Task: estimate the transition-state theory on HSE06-D3(BJ)//r²SCAN+rVV10 result for the reaction O-H* + Ru(EtCp)2 → O-Ru(EtCp)* + EtCpH (Ru(EtCp)2 = bis(ethylcyclopentadienyl)ruthenium) at a full inhibitor layer of 1,3-diisopropylimidazol-2-ylidene (bound by IiPr + H* → C9H17N2*; 0.7 per nm²) on OH-terminated amorphous SiO2 (4.1 OH nm⁻²) (lateral cell area 1.45 nm², under 10 Pa of gas) (remark: not checked against measurements; one patch of a glass that a learned potential made; the slab has a lower form; with estimated vibrations).
Answer: log10 of the desorption rate constant of the gaseous product in s⁻¹ at 250 °C 2.9